At the r²SCAN ΔSCF on r²SCAN+rVV10 geometries level, a surface Si atom (bonded to 3 Si, and to C of the adsorbate; 0.5 Å below the adsorbate-free surface's top heavy atom) beside intact adsorbed Cr(CO)6 on clean (100) surface of silicon with p(2×2) ordering of buckled dimers (surface concentration Γ = 0.85 nm⁻²) (remark: its lab check passed, but had no case like this) shows a core-level Si 2p3/2 binding energy (from the vacuum level of the adsorbate-free surface, calibrated to one measured line) of 104.31 eV, a core-level Si 2p3/2 binding-energy shift (relative to the substrate's own line) of 0.06 eV, an initial-state part of the Si 2p3/2 shift (relative to the substrate's own line) of 0.00 eV and a final-state (screening) part of the Si 2p3/2 shift (relative to the substrate's own line) of 0.06 eV.